Calculated properties

formula & space group & system & functional & remark & result \\
\hline
Fe4Rh5Zn & P4/mmm & (101) surface, 11.6 Å film & r2SCAN meta-GGA & - & D(E) averaged from about 0.2 eV below to about 0.2 eV above E$_{F}$ 0.416 states/eV per atom; spin polarization near E$_{F}$ -43.94 %; largest local spin magnetic moment μ$_{spin}$ 3.490 Bohr magnetons \\
tetragonal FeCo$_{5}$ & #123 & - & vdW-DF-C09 & - & D(E) averaged from about 0.2 eV below to about 0.2 eV above E$_{F}$ 1.120 states/eV per atom; spin polarization near E$_{F}$ -57.91 %; largest local spin magnetic moment μ$_{spin}$ 2.379 Bohr magnetons \\
cubic RuPtP & #216 & (1 1 0) surface, 7.8 Å film & DFT-LDA & - & D(E) averaged from about 0.2 eV below to about 0.2 eV above E$_{F}$ 0.557 states/eV per atom \\
tetragonal YRu$_{4}$Sn$_{6}$ & #121 & (0 0 1) surface, 4.9 Å film & DFT (PBEsol) & doubtful & D(E) averaged from about 0.2 eV below to about 0.2 eV above E$_{F}$ 1.351 states/eV per atom \\
hexagonal ruthenium(VI) oxide (RuO$_{3}$) & #182 & (11-20) surface, 4.7 Å film & DFT (PBEsol) & - & D(E) averaged from about 0.2 eV below to about 0.2 eV above E$_{F}$ 0.628 states/eV per atom \\
orthorhombic cobalt monogermanide (CoGe) & #62 & - & PBEsol+SOC & - & D(E) averaged from about 0.2 eV below to about 0.2 eV above E$_{F}$ 0.795 states/eV per atom \\
Sc2In3 & P4/m & - & HISS & - & D(E) averaged from about 0.2 eV below to about 0.2 eV above E$_{F}$ 0.471 states/eV per atom \\
orthorhombic ScNiP & #62 & (1 0 0) surface, 9.4 Å film & DFT-LDA & - & D(E) averaged from about 0.2 eV below to about 0.2 eV above E$_{F}$ 0.602 states/eV per atom \\
tetragonal SrMgLaIn & #99 & (1 1 0) surface, 13.9 Å film & r2SCAN+SOC & - & D(E) averaged from about 0.2 eV below to about 0.2 eV above E$_{F}$ 0.840 states/eV per atom \\
Ta3WRu2 & - & (101) film, about 9 Å thick ({310} on the underlying cubic axes), with Pt for the outermost Ru & r2SCAN meta-GGA & - & D(E) averaged from about 0.2 eV below to about 0.2 eV above E$_{F}$ 0.751 states/eV per atom \\
Fe2Co3Pt4 & C2/m & - & DFT (PBEsol) & - & D(E) averaged from about 0.2 eV below to about 0.2 eV above E$_{F}$ 0.923 states/eV per atom; spin polarization near E$_{F}$ -49.88 %; largest local spin magnetic moment μ$_{spin}$ 2.928 Bohr magnetons \\
monoclinic Ga$_{2}$PSb & #12 & (0 1 0) surface, 3.7 Å film & DFT (PBEsol) & doubtful & D(E) averaged from about 0.2 eV below to about 0.2 eV above E$_{F}$ 0.478 states/eV per atom \\